{"compound": "H-terminated Si(110) (initially one H per surface Si) with 4.8 H atoms per nm² replaced by F", "system": "recoil ejection of F from the surface, PKA: F with 1 F–Si bond to the surface, depth from topmost atom: 0.01 Å, E_PKA = 7.096 eV, direction: outward normal, cell: 1.25 nm², temperature: 0 K, one trajectory", "method": "r2SCAN molecular dynamics", "spin moment inside the atomic spheres of the fluorine at 6.57 fs [μB]": 0.00, "spin moment inside the atomic spheres of the fluorine at 14.18 fs [μB]": 0.00, "spin moment inside the atomic spheres of the fluorine at 23.05 fs [μB]": 0.00, "spin moment inside the atomic spheres of the fluorine at 33.55 fs [μB]": 0.40, "spin moment inside the atomic spheres of the fluorine at 47.05 fs [μB]": 0.51, "spin moment inside the atomic spheres of the fluorine at 63.55 fs [μB]": 0.56}
{"compound": "initially bare Ge(100), with buckled dimers (p(2×2)), then modified (added HF: 0.8 per nm²)", "system": "recoil ejection of F from the surface, kick along the outward normal to the F atom, which has 1 F-Ge bond to the surface and is outermost, 1.28 nm² cell at 0 K, one trajectory after a recoil of 5.239 eV", "method": "r2SCAN molecular dynamics", "spin moment inside the atomic spheres of the fluorine at 7.73 fs [μB]": 0.00, "spin moment inside the atomic spheres of the fluorine at 16.61 fs [μB]": 0.00, "spin moment inside the atomic spheres of the fluorine at 27.11 fs [μB]": 0.00, "spin moment inside the atomic spheres of the fluorine at 40.61 fs [μB]": 0.44, "spin moment inside the atomic spheres of the fluorine at 55.61 fs [μB]": 0.49}